Computed values

amorphous InGaZnO_x (In/Ga/Zn molar ratio 2/3/1), Ga atom (with a share of the trapped electrons; neighbours O at 1.84, 1.88 and 1.88 Å; nearest metal In at 2.51 Å; 3.6 Å from the defect) at interstitial H (charge -1; as a hydroxyl; nearest metals Zn at 2.3 Å, Zn at 2.4 Å, In at 2.6 Å, Ga at 2.6 Å and Ga at 2.7 Å) | r²SCAN (remark: a learned potential made the glass; metals trap two of the electrons, and in HSE06 such forms are almost never as stable as charge +1; includes a lasting rearrangement of the glass) | gain of s electrons in the atom's sphere (relative to the same atom without the defect) 0.07
amorphous In-Zn oxide (In:Zn = 1:2), In atom (with a share of the trapped electrons; neighbours O at 2.11, 2.15, 2.26 and 2.31 Å; nearest metal In at 2.86 Å; 4.88 Å from the defect) at interstitial H (charge -1; as a hydroxyl; nearest metals Zn at 2.2 Å, Zn at 2.2 Å, Zn at 2.6 Å, In at 2.7 Å and In at 2.9 Å) | r²SCAN (remark: a learned potential made the glass; it may ionize in a larger cell; metals trap two of the electrons, and in HSE06 such forms are almost never as stable as charge +1) | gain of s electrons in the atom's sphere (relative to the same atom without the defect) 0.13
amorphous Ga2O3, Ga atom (with a share of the trapped electrons; neighbours O at 1.85, 1.89 and 1.92 Å; nearest metal Ga at 2.41 Å; 5.18 Å from the defect) at interstitial H (charge -1; as a hydroxyl; nearest metals Ga at 2.4 Å, Ga at 2.6 Å, Ga at 2.8 Å, Ga at 2.8 Å and Ga at 2.9 Å) | r²SCAN (remark: a learned potential made the glass; metals trap two of the electrons) | gain of s electrons in the atom's sphere (relative to the same atom without the defect) 0.09
In-Zn-O in the amorphous phase (In:Zn at. ratio 2:1), In atom (with a share of the trapped electrons; neighbours O at 2.15, 2.15, 2.19 and 2.59 Å; nearest metal In at 2.78 Å; 3.63 Å from the defect) at interstitial H (charge -1; as a hydroxyl; nearest metals Zn at 2.4 Å, In at 2.5 Å, Zn at 2.8 Å, Zn at 2.8 Å and Zn at 2.9 Å) | r²SCAN (remark: a learned potential made the glass; it may ionize in a larger cell; metals trap two of the electrons, and in HSE06 such forms are almost never as stable as charge +1; includes a lasting rearrangement of the glass) | gain of s electrons in the atom's sphere (relative to the same atom without the defect) 0.18
amorphous InGaZnO_x (In/Ga/Zn molar ratio 2/1/1), In atom (with a share of the trapped electrons; neighbours O at 2.10, 2.14, 2.23 and 2.36 Å; nearest metal In at 2.86 Å; 3.39 Å from the defect) at interstitial H (charge -1; as a hydroxyl; nearest metals Zn at 2.6 Å, Ga at 2.7 Å, In at 2.7 Å, In at 2.7 Å and Zn at 3.1 Å) | r²SCAN (remark: a learned potential made the glass; it may ionize in a larger cell; metals trap two of the electrons, and in HSE06 such forms are almost never as stable as charge +1) | gain of s electrons in the atom's sphere (relative to the same atom without the defect) 0.17
Ga-Zn-O in the amorphous phase (Ga:Zn at. ratio 1:1), Ga atom (with a share of the trapped electrons; neighbours O at 1.81, 1.86 and 1.88 Å; nearest metal Zn at 2.60 Å; 1.24 Å from the defect) at an O vacancy (charge 0; the missing O was bonded to 2 Ga and 1 Zn; nearest metals Ga at 1.2 Å, Ga at 1.6 Å, Zn at 2.1 Å, Zn at 2.8 Å and Ga at 3.2 Å) | r²SCAN (remark: a learned potential made the glass) | gain of s electrons in the atom's sphere (relative to the same atom without the defect) 0.05
amorphous Ga-Zn oxide (Ga:Zn = 1:2), Zn atom (with a share of the trapped electrons; neighbours O at 1.96, 2.06 and 2.15 Å; nearest metal Ga at 2.43 Å; 6.21 Å from the defect) at interstitial H (charge -1; as a hydroxyl; nearest metals Ga at 2.3 Å, Zn at 2.4 Å, Zn at 2.6 Å, Zn at 2.7 Å and Zn at 3.0 Å) | r²SCAN (remark: a learned potential made the glass; metals trap two of the electrons, and in HSE06 such forms are almost never as stable as charge +1; includes a lasting rearrangement of the glass) | gain of s electrons in the atom's sphere (relative to the same atom without the defect) 0.07
amorphous InGaZnO_x (In/Ga/Zn molar ratio 1/3/2), In atom (with a share of the trapped electrons; neighbours O at 2.15, 2.20, 2.31 and 2.61 Å; nearest metal In at 2.87 Å; 5.34 Å from the defect) at interstitial H (charge -1; as a hydroxyl; nearest metals Ga at 2.4 Å, Zn at 2.5 Å, In at 2.6 Å, Zn at 2.8 Å and Zn at 2.8 Å) | r²SCAN (remark: a learned potential made the glass; metals trap two of the electrons, and in HSE06 such forms are almost never as stable as charge +1) | gain of s electrons in the atom's sphere (relative to the same atom without the defect) 0.21